compound; symmetry; system; functional; remark; result
adsorbed CH3C(CH2)NCHCHN on Al-terminated NiAl(100); -; -; RPBE//rev-vdW-DF2; the same calculation in rev-vdW-DF2 missed its lab check; formation energy relative to CH4(g), NH3(g) and H2(g) 5.50 eV
dipalladium silicide (Pd2Si); #189; substitutional Al impurity at the Pd site, lowest-energy inequivalent site, rich limits bounded by the elemental phases or spontaneous vacancy formation, competing compounds not considered; optB86b-vdW on r2SCAN geometries; not checked against measurements; "dissolution energy of Al from bulk Al (Pd-rich) 0.44 eV; dissolution energy of Al from bulk Al (Si-rich) -0.57 eV"
P-site-doped GaP (F-43m) with 3.9×10²⁰ Te atoms per cm³ (1.56% of that sublattice); -; regularly spaced neutral dopants, constrained to the pristine r2SCAN cell, no SO coupling; LAK on r2SCAN geometries; not checked against measurements; "Ec(L) − E_CBM in the undoped host 0.229 eV; doping-induced shift of the L valley relative to the conduction band edge 0.014 eV; position of the Γ conduction-band minimum relative to Ec before doping 0.660 eV; doping shift ΔEΓ − ΔEc of the CB valley at Γ relative to the band edge 0.035 eV"
hydroxyl-covered α-Al2O3(0001) surface bearing 15.3 bridging OH groups nm⁻²; -; "reaction O-H* + Ni(iPr-amd)2 → O-Ni(iPr-amd)* + HiPr-amd (first ligand exchange; iPr-amd = N,N'-diisopropylacetamidinato), 1.37 nm² slab cell"; ωB97M-V//r2SCAN+rVV10; not checked against measurements; "adsorption energy before reaction (negative if bound) -1.51 eV; energy of the separated products relative to the separated reactants -0.27 eV; energy of the separated products relative to the separated reactants, at the best site found -0.84 eV; reaction energy to the adsorbed product state, referenced to the separated reactants, before desorption -1.62 eV; product desorption energy 1.35 eV"
NiSi2; Fm-3m; interstitial Cd; r2SCAN meta-GGA; "not checked against measurements; it pushes an atom of Si off its site"; heat of solution of Cd from bulk cadmium 5.13 eV
one F atom on free-standing graphene with a divacancy rebuilt as three pentagons and three heptagons; -; at the saddle point for passage through the sheet; r2SCAN+rVV10; bonds of the sheet break open; "separation from the middle plane of the host sheet 0.00 angstrom; Bader effective charge of F -0.64 e; μ_F (PAW sphere) 0.00 Bohr magnetons; distance d(F–C) from the guest F to the sheet's closest C 1.37 angstrom; largest sheet-atom displacement 0.57 angstrom; sheet deformation energy 4.15 eV"
gaseous SiMe3(nPr); -; name: trimethyl(propyl)silane; binary-encounter-Bethe (BEB) theory on G0W0 levels//ωB97X-D3(BJ); not checked against measurements; "Maxwell-averaged electron ionisation rate coefficient ⟨σv⟩ at Te = 2 eV 4.1e-16 m³/s; Maxwell-averaged electron ionisation rate coefficient ⟨σv⟩ at Te = 3 eV 3.9e-15 m³/s; Maxwell-averaged electron ionisation rate coefficient ⟨σv⟩ at Te = 5 eV 2.8e-14 m³/s; Maxwell-averaged electron ionisation rate coefficient ⟨σv⟩ at Te = 10 eV 1.5e-13 m³/s"
a-In–Ga–Zn–O with cation ratio In:Ga:Zn = 1:3:6; -; "Zn atom (bonded to 5 O; 3.78 Å from the defect) at an O vacancy (charge +2; the missing O was bonded to 2 Ga and 1 Zn; nearest metals Ga at 1.8 Å, Zn at 1.9 Å, Ga at 2.7 Å, In at 3.1 Å and Zn at 3.1 Å)"; LAK on r2SCAN geometries; "such values missed their lab check; a learned potential made the glass"; ⁶⁷Zn quadrupolar coupling constant C_Q 6.0 MHz
4H-carborundum; -; substitutional Al impurity at the Si site next to a substitutional Al impurity at the Si site, 4H polytype, charge 0, spin 1, on the quasi-cubic site of Si and the quasi-cubic site of Si, about Cs symmetry, nucleus: Si with 4 C at 1.86 to 1.90 Å, 3.75 Å from the atom with the most spin; PBEsol on HSE06 geometries; "the ground state is unsure; probably depends on the cell's size; the isotropic part lacks core polarization"; "Si-29 contact hyperfine constant 4.85 MHz; A_dip(²⁹Si) (A∥ = A_iso + 2A_dip) -0.21 MHz"
clean C54-TiSi2(001); -; Cl atom (bonded to Mo) of intact adsorbed MoOCl4, θ = 0.64 nm⁻²; RPBE ΔSCF on r2SCAN+rVV10 geometries; "its lab check passed, but had no case like this; the thin slab distorts; the surface is metastable, as it has a lower form; partly dissociated, with a bond stretched by over 18%; at best metastable, as a reacted form is lower; a charge-transfer final state, so the main line may lie higher"; Cl 2p3/2 BE (vs. EF, one-point calibration to experiment) 197.11 eV
aqueous Ti-O scission with F⁻ as the etching species (Ti(OH)3-OTi(OH)3 cluster for TiO2); -; with 4 extra explicit water molecules and 1 M etchant, route where the new group first attaches to the metal; ωB97M-V/SMD//B3LYP-D4; "this method missed its lab check; includes the metal's uptake of water; the metal may hold too few waters; forms with a further bridge, which can be much lower, were left out"; "electronic energy of the reactant complex relative to the isolated reactants -78.9 kJ/mol; electronic energy of the first transition state (Ti-F bond formation) relative to the separated reactants -77.7 kJ/mol; reaction intermediate electronic energy (bond not yet cleaved, incoming non-water group coordinated to the metal, zero at infinitely separated reactants) -117.1 kJ/mol; electronic energy of the titanium–oxygen bond cleavage transition state (TS2) referenced to the infinitely separated reactants -76.4 kJ/mol; ΔE_elec of the product complex vs. separated reactants -83.7 kJ/mol"
a-In–Ga–Zn–O with cation ratio In:Ga:Zn = 1:1:4; -; "Zn atom (bonded to 4 O; 3.92 Å from the defect) at interstitial H (charge -1; as H on metal; nearest metals Zn at 1.6 Å, Zn at 1.7 Å, In at 2.9 Å, In at 2.9 Å and Zn at 3.0 Å)"; LAK on r2SCAN geometries; "such values missed their lab check; a learned potential made the glass; usually not the lowest form at this charge"; ⁶⁷Zn quadrupolar coupling constant C_Q -19.1 MHz